Computed values

Si28B6P4O75 model of BPSG with three B and two P for every 14 Si, reaction P=O + H2O → P(OH)-OH of one molecule with one P=O bond, attack on P at one representative 1.45 Å double bond whose O is attached to 1 P, with P–O distances of 1.45, 1.56, 1.57 and 1.61 Å around the attacked atom; r2SCAN on r2SCAN+rVV10 geometries (remark: the same calculation in r2SCAN+rVV10 missed its lab check on reaction energies; the glass is a bond-switching model); energy of reaction from the separated gas molecule and glass, negative when energetically favored: 0.06 eV
surface reaction HCN(a) → CN(a) + H(a) on the Si termination of hexagonal MoSi2(10-11); r2SCAN+rVV10//rev-vdW-DF2 (remark: not checked against measurements; the surface itself rearranges); reaction energy with each species adsorbed separately: 0.26 eV
TaBr4* → TaBr3* + Br* on the Al-terminated Al3Ta(110) surface; optB88-vdW//rev-vdW-DF2 (remark: this method puts whole depositions too far uphill); reaction energy with each species adsorbed separately: -0.09 eV
reaction Ir(EtCp)(chd)* + O* → Ir(cyclo[C(CHCH3)CHCHCHCH])(chd)* + OH* on Ir(111), chd: 1,3-cyclohexadiene; r2SCAN+rVV10//rev-vdW-DF2 (remark: this method puts whole depositions too far uphill); reaction energy with each species adsorbed separately: -3.04 eV
dissociation of adsorbed RuH(PF2) into adsorbed Ru(PF2) and H on Ru(0001); r2SCAN+rVV10//rev-vdW-DF2 (remark: this method puts whole depositions too far uphill); reaction energy with each species adsorbed separately: 0.01 eV
CCCC* → 2 C2* on Mo(321); r2SCAN+rVV10//rev-vdW-DF2 (remark: not checked against measurements); reaction energy with each species adsorbed separately: -1.17 eV
the reaction CNH* → NH* + C* on Al/Ir-terminated IrAl(110); rev-vdW-DF2 (remark: not checked against measurements); reaction energy with each species adsorbed separately: 0.82 eV
SiCl3I* → SiCl2I* + Cl* on the Si-terminated TaSi2(10-12) surface; RPBE//rev-vdW-DF2 (remark: not checked against measurements); reaction energy with each species adsorbed separately: -0.76 eV
HF* + O* → OH* + F* step on the Si-terminated (112) facet of tetragonal WSi2; optB88-vdW//rev-vdW-DF2 (remark: not checked against measurements; the surface itself rearranges); reaction energy with each species adsorbed separately: -1.95 eV
dissociation of cyclo[CH(SiH)CHCHCHCH]* into cyclo[CH(Si)CHCHCHCH]* and H* on Si-terminated C54-TiSi2(111); r2SCAN+rVV10//rev-vdW-DF2 (remark: not checked against measurements); reaction energy with each species adsorbed separately: 0.03 eV
H-terminated Si0.5Ge0.5(100)-(2×1) surface with one H per dimer atom, etch step (*Si)2(*SiH)GeH + H(g) → (*Si)2GeH2 + *SiH• (H• breaking the Ge-Si dimer bond, from the Ge side), site with one Ge atom initially bonded to one H (1.54 Å) and three Si (2.40, 2.41, 2.44 Å), 1.22 nm² surface cell; rev-vdW-DF2//r2SCAN+rVV10 (remark: not checked against measurements; one random arrangement of the alloy); energy change from the separated reactants to the product: -1.20 eV
reaction Ti(cyclo[CCHCHCHCH])(N(CH3)2)3* → Ti(N(CH3)2)3* + cyclo[CCHCHCHCH]* on Si-terminated TiSi(210) (axes b < c < a); optB88-vdW//rev-vdW-DF2 (remark: this method puts whole depositions too far uphill); reaction energy with each species adsorbed separately: -0.51 eV
Pt(111) + 3.7 O nm⁻² (terrace), etch step *PtO + *O → PtO2(g) (the Pt is an adatom, and takes O from the terrace), surface area of 1.07 nm² per cell; RPBE//r2SCAN+rVV10 (remark: not checked against measurements; its electronic state is in doubt; the path was followed in a higher electronic state); surface reaction energy before product desorption: -0.57 eV; desorption energy of the product molecule: 0.65 eV
amorphous Ta2O5 with 4.7 OH per nm², reaction O-H* + Ru(EtCp)2 → O-Ru(EtCp)* + EtCpH (Ru(EtCp)2 = bis(ethylcyclopentadienyl)ruthenium) at a full inhibitor layer of butylphosphonic acid (bound by BuPO3H2 + OH* → PC4H10O3* + H2O; 4.7 per nm²), less one molecule per cell,, 1.27 nm² cell; r2SCAN+rVV10 (remark: not checked against measurements; one patch of a glass that a learned potential made; the reference layer relaxed to a lower form; the separated products may be too high; the slab has a lower form); reaction energy from the separated reactants to the separated products: 1.75 eV
hydrogenated a-SiCN containing 39 atom % H (Si36N22C28H54 supercell), reaction Si-N + CH3OH → Si-OCH3 + H-N of one molecule with one Si-N bond, at one representative 1.76 Å Si–N bond, attacked Si coordinated by 4 N, leaving N by 1 H and 2 Si at 112° and 113° to that bond; r2SCAN on r2SCAN+rVV10 geometries (remark: the same calculation in r2SCAN+rVV10 missed its lab check on reaction energies; the glass is a bond-switching model; other bonds change too); energy of reaction from the separated gas molecule and glass, negative when energetically favored: 1.39 eV
Al(C2H5)2* + RhCl(PF3)2* -> Al(C2H5)2Cl* + Rh(PF3)2* on Al/Rh-terminated RhAl (110); optB88-vdW//rev-vdW-DF2 (remark: this method puts whole depositions too far uphill); reaction energy with each species adsorbed separately: -0.99 eV
clean W(110), reaction Hf(OtBu)4 → C16H35HfO4* + H* (by C-H scission; Hf(OtBu)4 = tetrakis(tert-butoxo)hafnium) at a full inhibitor layer of butanethiol (bound by BuSH → C4H9* + S* + ½ H2; 2.7 per nm²), A = 1.48 nm² per cell; rev-vdW-DF2//r2SCAN+rVV10 (remark: not checked against measurements; the inhibitors move aside, over an unknown barrier); reaction energy from the separated reactants to the adsorbed products: 0.09 eV
cleavage of one O atom from adsorbed CH2C(O)CHCC to form CH2CCHCC* and O* on the Sc/Si termination of ScSi(010) (axes chosen so that c < a < b); RPBE//rev-vdW-DF2 (remark: not checked against measurements; the program warned about an electronic state); reaction energy with each species adsorbed separately: -0.10 eV
Si3N4 (amorphous, 4.3 F and 4.3 NH per nm² of surface), reaction N-H* + MoCl5 → N-MoCl4* + HCl, A = 1.16 nm² per cell; optB88-vdW//r2SCAN+rVV10 (remark: not checked against measurements; its edge-sharing tetrahedra may be unusually reactive; one patch of a glass that a learned potential made; the slab has a lower form); reaction energy from the separated reactants to the adsorbed products: -0.94 eV; reaction energy from the separated reactants to the separated products: -0.49 eV; desorption energy E_des of the gas-phase product: 0.45 eV
amorphous HfO2 with 6.7 OH per nm², reaction BuNH2 → C4H10N* + H* (by N-H scission; BuNH2 = butylamine), 1.19 nm² cell; rev-vdW-DF2//r2SCAN+rVV10 (remark: not checked against measurements; one patch of a glass that a learned potential made); reaction energy from the separated reactants to the adsorbed products: -0.20 eV
amorphous MoO3 with 4.1 OH per nm² (a model of molybdenum's native oxide), reaction SiMe3(NMe2) → SiMe3* + NMe2* (SiMe3(NMe2) = (dimethylamino)trimethylsilane), 1.46 nm² cell; HSE06-D3(BJ)//r2SCAN+rVV10 (remark: not checked against measurements; one patch of a glass that a learned potential made); reaction energy from the separated reactants to the adsorbed products: -1.32 eV
dissociation of adsorbed OC(O)CC(O)CFO into adsorbed OC(O)CC(O)CO and F on Cu(111); r2SCAN+rVV10//rev-vdW-DF2 (remark: not checked against measurements); reaction energy with each species adsorbed separately: 0.39 eV
TiN(100) (clean surface), reaction RuCp2 → Ru(C5H5)* + C5H5* (RuCp2 = bis(cyclopentadienyl)ruthenium), A = 1.16 nm² per cell; rev-vdW-DF2//r2SCAN+rVV10 (remark: not checked against measurements); reaction energy from the separated reactants to the adsorbed products: -1.37 eV
clean Si(001)-2×1, strained by +1.5% in its plane, reaction Ga (adatom) + Si (top layer) → Ga (top layer) + Si (adatom) (an adatom's exchange into the top layer), 2.44 nm² cell; r2SCAN+rVV10 (remark: not checked against measurements; a bare dimer is flat rather than buckled in some state; on this stretched face a flat dimer may be lower); ΔE_rxn: 0.42 eV; best-site reaction energy to the product, among the sites sampled: -0.01 eV
elementary step SiH2Cl* → SiHCl* + H* on the Si-terminated (210) surface of HfSi (cell with b < c < a); optB88-vdW//rev-vdW-DF2 (remark: not checked against measurements); reaction energy with each species adsorbed separately: 0.07 eV
unpassivated, adsorbate-free Si(001) surface, 2×1, reaction H2Se(g) → SeH* + H* (dissociative adsorption) at neighbouring atoms of two dimers in one row (bare Si and bare Si), A = 2.36 nm² per surface cell; RPBE//r2SCAN+rVV10 (remark: not checked against measurements; a state with two lone dangling bonds may have a lower, spin-polarized form); energy change on going from the separated reactants to the product: -1.82 eV
amorphous SiO2 with 4.1 OH per nm², reaction [C2H3O2]* + Ru(acac)2(CO)2 → [C2H3O2]Ru(acac)2(CO)* + CO (Ru(acac)2(CO)2 = bis(acetylacetonato)dicarbonylruthenium) at a full inhibitor layer of acetic acid (bound by AcOH + OH* → C2H3O2* + H2O; 3.4 per nm²), 1.45 nm² cell; r2SCAN+rVV10 (remark: not checked against measurements; one patch of a glass that a learned potential made; the slab has a lower form); reaction energy from the separated reactants to the adsorbed products: 0.51 eV
Al(N(CH3)2)Cl* → AlCl* + N(CH3)2* on the Al-terminated RuAl(100) surface; r2SCAN+rVV10//rev-vdW-DF2 (remark: this method puts whole depositions too far uphill); reaction energy with each species adsorbed separately: 1.16 eV
the reaction CH3NH2* → CH3NH* + H* on Si-terminated PtSi(011) (axes b < a < c); optB88-vdW//rev-vdW-DF2 (remark: not checked against measurements); reaction energy with each species adsorbed separately: -0.54 eV
a-TiO2 with an OH site density of 4.1 sites/nm², reaction RuCpEt(CO)2 → Ru(C5H5)Et(CO)* + CO (RuCpEt(CO)2 = dicarbonyl(cyclopentadienyl)(ethyl)ruthenium), A = 1.46 nm² per cell; HSE06-D3(BJ)//r2SCAN+rVV10 (remark: not checked against measurements; one patch of a glass that a learned potential made); reaction energy from the separated reactants to the adsorbed products: 0.61 eV; reaction energy from the separated reactants to the separated products: 0.94 eV; desorption energy E_des of the gas-phase product: 0.33 eV
vitreous Al2SiO5, reaction Si-O + NH3 → Si-NH2 + H-O of one molecule with one Si-O bond, breaking one 1.6 Å bond picked to give a low-energy product, where the target Si has 4 bonds to O and the outgoing O has 1 to Si and 1 to Al, meeting at 156°; r2SCAN on r2SCAN+rVV10 geometries (remark: the same calculation in r2SCAN+rVV10 missed its lab check on reaction energies; a learned potential made the glass; other bonds change too; the search is unsure in glasses with a metal); energy of reaction from the separated gas molecule and glass, negative when energetically favored: -0.25 eV
reaction C2H2* → 2 CH* on N-terminated ε-TaN(10-11); r2SCAN+rVV10//rev-vdW-DF2 (remark: not checked against measurements); reaction energy with each species adsorbed separately: -0.49 eV